Q: What does r2SCAN give for BiSb3Te3S3 (#6) (remark: doubtful: it includes the strain energy of another functional's geometry)?
A: The mixing energy relative to BiSb3S6 and BiSb3Te6 in the P21/m structure is 30.80 meV atom⁻¹.